First-principles data

[DD-PBE0 on HSE06 geometries] 4H-carborundum (No. 186), carbon–gallium complex (Cᵢ–Ga_Si), 4H polytype, charge 0, spin 1/2, on the quasi-cubic site of Si, about Cs symmetry, nucleus: C with 1 C at 1.28 Å, 2 Si at 1.80 to 1.97 Å and 1 Ga at 2.20 Å, part of the defect and with the most spin, mean of 2 alike: ¹³C isotropic hyperfine parameter a_iso = 85.7 MHz, b(¹³C) (where A∥ = a + 2b) = 27.9 MHz, net spin within the atom's Voronoi cell = 0.283 electrons
[hybrid DFT (HSE06)] cubic diamond (carbon), substitutional ruthenium dopant, charge -1, spin 1/2, about C3v symmetry, nucleus: C with 4 C at 1.54 to 1.56 Å, 3.1 Å from the atom with the most spin, mean of 3 alike: ¹³C isotropic hyperfine parameter a_iso = 9.05 MHz, b(¹³C) (where A∥ = a + 2b) = 0.55 MHz, net spin within the atom's Voronoi cell = 0.004 electrons, local s-channel spin population (PAW-sphere projection) = 0.001 electrons, p-orbital spin population in the atom's PAW sphere = 0.001 electrons